Calculated properties

With r2SCAN+rVV10, we obtain for C12H8ClN3OS (space group P-1) a mean Bader charge (C) of 0.25 e, a mean Bader charge (H) of 0.16 e, a mean Bader charge (O) of -1.14 e, a mean Bader charge (N) of -0.97 e, a mean Bader charge (S) of 0.01 e and a mean Bader charge (Cl) of -0.26 e.